[HSE06+D3] C₂₀H₁₃Br₂Sb (space group P1̄): calculated E_g (direct) = 3.838 eV
[WC] CrRh₆Pt (space group P4/mmm): magnetic moment per atom = 0.08 Bohr magnetons per atom